{"formula": "Ti4CrWGa4", "sg": "P4/m", "xc": "PBEsol+DMFT", "largest lasting moment of a d shell in the paramagnet [μB]": 3.814, "largest instantaneous moment of a d shell [μB]": 3.995}
{"formula": "Cu2AlTeSe2", "sg": "Cm", "case": "N substituting for Te, 1 in 6", "xc": "PBEsol", "substitution energy [eV]": 0.87}
{"formula": "SnZn2Sb2", "sg": "I4cm", "xc": "PET-MAD-S 1.6 (machine-learned potential)", "shear modulus (Hill average) [GPa]": 22.81, "Young's modulus (Hill average) [GPa]": 59.49, "elastic constant C11 [GPa]": 86.68, "elastic constant C12 [GPa]": 38.30, "elastic constant C13 [GPa]": 32.48, "elastic constant C33 [GPa]": 77.34}
{"formula": "Pd2Ni(010) surface", "sg": "Immm", "case": "film 9.2 angstroms in thickness", "xc": "HSE06", "remark": "doubtful: the cells may be in different spin or electronic states, so their differences needn't come from the stated change", "net magnetic moment [μB per atom]": 0.56}
{"formula": "Sn4GeSi3", "sg": "Amm2", "case": "Pb atom occupying a Ge lattice site (PbGe), 1 of 4 replaced", "xc": "r2SCAN", "lattice constant a [Å]": 4.304, "lattice constant b [Å]": 8.537, "lattice constant c [Å]": 12.18, "mean distance from the doped site to its 4 nearest neighbours [Å]": 2.799, "change in volume per atom [%]": 1.752}
{"formula": "MgGa2Te4", "sg": "I-42m", "xc": "optB86b-vdW", "remark": "doubtful: it includes the strain energy of another functional's geometry", "formation energy [eV per atom]": -0.44}
{"formula": "BaMg5Al2", "sg": "Immm", "xc": "HSE06", "formation energy [eV per atom]": -0.11}
{"formula": "Mn2CoO6", "case": "Fe atom occupying a Mn lattice site (FeMn) in a sheet, 1 of 8 replaced", "xc": "r2SCAN", "lattice constant a [Å]": 4.897, "height between the outermost atoms [Å]": 1.897, "mean distance from the doped site to its 6 nearest neighbours [Å]": 1.862, "change in area per atom [%]": -0.335}